RPBE predicts that an O vacancy near the interface of SiO2 on the polar faces of 4H-SiC (3.1 Å into the amorphous SiO2 from interface 1, the Si face, (0001), of 4H-SiC against SiO2, total charge 0, reaction: Si-Si + H2O → Si-OH + H-Si) (remark: one path at one site in one model; not checked against measurements) has a reaction energy of -0.60 eV. r2SCAN with HSE06 band edges predicts that Zn on Ge's site in zinc-blende GeSi [F-43m] (remark: a charge may not be stable) has a (-1/-2) level relative to the valence band maximum of 0.45 eV and a (-1/-2) level's depth below the conduction band minimum of 0.64 eV.